Calculated properties

crystal & symmetry & case & theory & highest stable charge [e] & lowest stable charge [e] \\
\hline
ordered In$_{0.75}$Al$_{0.25}$As & P$\bar{4}$3m & Sb substituting for In, an ordered alloy & r2SCAN+rVV10 with HSE06 band edges & 2 & 0.00 \\